DFT results

adsorbed SiH3N(CH3)2 on the Ni-terminated δ-phase Ni2Si(100) slab (lattice parameters b < a < c) with a preadsorbed N(CH3)2 coverage of 3.8 nm⁻², surface cell area 1.05 nm²
functional: rev-vdW-DF2
remark: the surface itself rearranges; the layer rearranges into a higher form than its reference, and a lower one may exist
shortest bond from adsorbate Si to surface Ni: 2.27 Å
shortest bond from adsorbate H to surface Ni: 1.52 Å
C-N bond length within the adsorbate: 1.45 Å
N-Si bond length within the adsorbate: 1.75 Å
longest Si-H bond length within the adsorbate: 1.77 Å